DFT results

Cs₃K₉In₂As₆ (Pm, #6) / PET-OMat-S (machine-learned potential) / vt (polycrystal) 1.278 km s⁻¹ / elastic Debye temperature θD 128.2 K
Cs₃RbAu₇Sn₂ (R3m, #160) / PET-OMat-S (machine-learned potential) / vt (polycrystal) 1.159 km s⁻¹ / elastic Debye temperature θD 121.2 K
HgZnSnSe3S (P1) / PET-OMAD-S (machine-learned potential) / vt (polycrystal) 1.698 km s⁻¹ / elastic Debye temperature θD 189.5 K
In₂GaAlAsP₃ (Pmm2, #25) / PBE / vt (polycrystal) 2.950 km s⁻¹ / elastic Debye temperature θD 337.6 K